Simulation summary

Calculations on calcium nickel oxide (CaNi4O8) (space group R-3m) (-1.5% uniaxial strain parallel to [0001]) with PET-OMat-S (machine-learned potential) yield a lowest optical-branch frequency at the BZ center (negative for an imaginary mode) of 126.8 cm^-1.

Calculations on intermetallic TiAuAl (space group P-6m2) with LDA yield an average volume per atom of 15.9 Å3/atom.

With PBEsol, we obtain for intermetallic RhPtAl2 (space group Pmmm) an average volume per atom of 13.7 Å3/atom.

Calculations on BaSrMg4 (space group Imm2) with HSE06 yield a mean density of states in a window of roughly ±0.2 eV centred on E_F of 0.699 states/eV per atom.